Computed values

DFT-r2SCAN gives KCuBi2O2Se2 in P-4m2 an effective mass of electrons of 0.18 m0. DFT-r2SCAN gives brownmillerite Sr2In2O5 in No. 46 (-1.5% uniaxial deformation along [010], cell otherwise fixed) an effective mass of electrons of 0.33 m0. HLE16 gives Mg3Al2SiO8 in No. 8 an effective mass of electrons of 0.46 m0. DFT (LDA) predicts that C6H2Br4 in No. 14 (same cell size and shape as C6H2Cl4) (remark: doubtful) has an effective mass of electrons of 2.26 m0. mBJ gives RbSbF4 in C2 (on the lattice of CsSbF4) (remark: doubtful) an effective mass of electrons of 1.83 m0. PBEsol+D3(BJ) predicts that AlN ([1-100], [11-20] shear strain component = +1.5%) has an effective mass of electrons of 0.30 m0. DFT-PBEsol predicts that Ba4AgAuO6 in Cmcm (at 5 GPa) has an effective mass of electrons of 0.95 m0. DFT-r2SCAN gives thortveitite (Sc2Si2O7) in No. 12 an effective mass of electrons of 1.96 m0. DFT (LDA) predicts that a sheet of NbSe2Cl2 (-2% in-plane uniaxial strain perpendicular to the shortest lattice vector) has an effective mass of electrons of 1.15 m0. DFT-r2SCAN gives γ-TaNO (remark: doubtful) an effective mass of electrons of 1.19 m0. rVV10 predicts that gamma-glycine (C2H5NO2) in No. 144 has an effective mass of electrons of 2.28 m0. v2-sregTM gives In4GaScSb6 in Pmm2 an effective mass of electrons of 0.07 m0. DFT (LDA) predicts that BaAgAlF6 in No. 149 (at a pressure of 6 GPa) has an effective mass of electrons of 0.58 m0. DFT-r2SCAN gives a sheet of MgI2 an effective mass of electrons of 0.40 m0. DFT-PBEsol gives Cd2Sn2S3Te in No. 8 (same cell size and shape as Pb2Sn2S3Te) an effective mass of electrons of 0.25 m0. DFT-PBEsol gives Ba2TaNbO7 in No. 38 (same cell size and shape as Sr2TaNbO7) an effective mass of electrons of 0.78 m0.